rhombohedral ordered Ga0.4Al0.6P0.4As0.6 in R3m, uniaxially strained by +3% along [1-100], zero transverse strain | GGA-PBEsol | mean NN distance: 2.421 angstrom | d_min(As–first shell): 2.451 angstrom | first-shell As bond distance (max.): 2.476 angstrom
rhombohedral AuO2 (gold dioxide) in R-3m | optB88-vdW | ΔE_f: 0.1 eV atom⁻¹
monoclinic Cr2AlAs in P21, (100)-plane biaxial strain: +1.5% | GGA-PBEsol | net magnetization: 0.3 μ_B/atom
tetragonal ordered AlSb0.5As0.5 in P-4m2, P-4m2 configuration | PET-OMAD-S+D3(BJ) (machine-learned potential) | average volume per atom: 25 Å³ per atom